{"compound": "SbPS4", "space_group": "P-1", "method": "r2SCAN+rVV10", "bulk modulus K [GPa]": 16}
{"compound": "Pd4Au4Cd", "space_group": "I4/mmm", "method": "r²SCAN", "bulk modulus K [GPa]": 159}